| formula | symmetry | method | reflectance (450 nm) [%] | reflectance (550 nm) [%] | reflectance (633 nm) [%] | reflectance (650 nm) [%] |
|---|---|---|---|---|---|---|
| AgZn6In | Pmm2 | r2SCAN meta-GGA | 85 | 84 | 82 | 82 |